r²SCAN+rVV10 gives the band of the bend of OH bonded to Si (the lower in wavenumber of 2 such; 2 modes per cell) at the reacting site before the step O-Ru(C5H5)* + HCOOH → O-Ru(O2CH)* + CpH (earlier: RuCp2 binds at O-H and loses Cp as CpH) on low-cristobalite SiO2(101) (single-silanol coverage: 4.9 nm⁻²) (1.6 nm² supercell) (remark: not checked against measurements) an IR band intensity per simulation cell (electric field along the surface normal) of 11 km/mol.